Computed values

[PET-OMAD-S+D3(BJ) (machine-learned potential)] IBr3 [P-1], P = 2 GPa (remark: without LO-TO splitting): highest phonon wavenumber at q = 0 (without LO–TO splitting) = 227 cm^-1